Compound & System & Functional & Ru-C distance (bond that the reaction breaks) [Å] & Ru-C Mayer bond order (bond that the reaction breaks) & Al-C distance (bond that the reaction breaks) [Å] & Al-C Mayer bond order (bond that the reaction breaks) & Ru-C distance (bond that the reaction forms) [Å] & Ru-C Mayer bond order (bond that the reaction forms) \\
\hline
transition state of the gas-phase ligand exchange Ru(CH3)Cp(CO)2 + Al(CH3)3 → Ru(CH3)2(CO)2 + Al(CH3)2Cp & S = 0 pathway, step 1 of 2 & ωB97X-D3(BJ) & 2.32 & 1.15 & 2.00 & 0.93 & 2.80 & 0.15 \\